## Tl2SbAsO6 (P-31c)
r²SCAN+rVV10 results
bulk modulus K: 43 GPa

## BaPbBr$_4$ (No. 31)
DD-RSH-CAM with spin-orbit coupling results
theoretical DD-RSH-CAM minimum direct gap minus fundamental gap: 0.08 eV